DFT results

When the neutral V_W defect in TiWMoAl (space group F-43m, #216) (supercell of 32 atoms) is calculated with HSE06, the DOS within ~0.4 eV of EF is 0.566 states/eV per atom. When the Cu_Pt defect in SrPtAl6 (space group P4/mmm, #123) (1 in every 4 substituted) is calculated with r2SCAN, the DOS within ~0.4 eV of EF is 0.261 states/eV per atom. We ran optB88-vdW on Al substituting for In in Ni3InN (space group Pm-3m) (1 in 8) and found that its DOS within ~0.4 eV of EF is 0.443 states/eV per atom. When the neutral In_As defect in ordered In0.5Al0.5As0.5Sb0.5 (space group Pmmn, #59) (supercell of 32 atoms) is calculated with MS-PBEl, the DOS within ~0.4 eV of EF is 0.371 states/eV per atom. We ran r2SCAN+D3(BJ)-ATM on the neutral v_Pt defect (site 1 of 5) in VPt14Zn (space group P4/mmm, #123) (supercell of 32 atoms) and found that its DOS within ~0.4 eV of EF is 1.006 states/eV per atom. We ran r2SCAN on CrN (space group I4/mmm) and found that its DOS within ~0.4 eV of EF is 0.174 states/eV per atom and its maximum site-projected spin moment is 2.319 μ_B. Experiment gives CrN (phase not stated) an ordered moment of 2.36 μB (for Cr, 4.2 K, low-temperature distorted phase, neutron diffraction). When CrFe2Ni9 (space group P4/mmm) is calculated with r2SCAN, the DOS within ~0.4 eV of EF is 0.736 states/eV per atom, the spin polarisation of the electronic states near the Fermi level is -4.45 % and the maximum site-projected spin moment is 3.213 μ_B. We ran r2SCAN on Ti2SiWC4 (space group Cm, #8) and found that its DOS within ~0.4 eV of EF is 0.279 states/eV per atom. When V3Ir (space group Fm-3m, #225) is calculated with r2SCAN, the DOS within ~0.4 eV of EF is 0.719 states/eV per atom. We ran SOGGA on the Li_Pd defect (next to 3 In and 9 Pd) in Pd2CuIn (space group P3m1, #156) (12.5% Li doping) and found that its DOS within ~0.4 eV of EF is 0.521 states/eV per atom. We ran r2SCAN+SOC on the neutral V_Sc defect in ScAuIn (space group P-62m, #189) (supercell of 27 atoms) and found that its DOS within ~0.4 eV of EF is 0.412 states/eV per atom. We ran PBEsol on ordered Hf0.75Zr0.25Sb0.5As0.5 (space group P3m1, #156) and found that its DOS within ~0.4 eV of EF is 0.281 states/eV per atom. When the Sn_In defect in Au3Ag7In2 (space group P2/m, #10) (1 in every 4 substituted) is calculated with HSE06, the DOS within ~0.4 eV of EF is 0.269 states/eV per atom. When a neutral Hf vacancy in Hf2ZrPd9 (space group P4/mmm) (24-atom cell) is calculated with PBEsol (remark: doubtful: the average over energy may be far from the value at the Fermi level itself, and can even change the other way), the DOS within ~0.4 eV of EF is 0.515 states/eV per atom. We ran LDA on the Au_Cu defect in Ti2CuAl3 (space group P3m1, #156) (1 in every 4 substituted) and found that its DOS within ~0.4 eV of EF is 0.712 states/eV per atom. We ran SOGGA on the neutral Rh_Ta defect in TaRh2Ga (space group P4/mmm, #123) (supercell of 32 atoms) and found that its DOS within ~0.4 eV of EF is 0.504 states/eV per atom.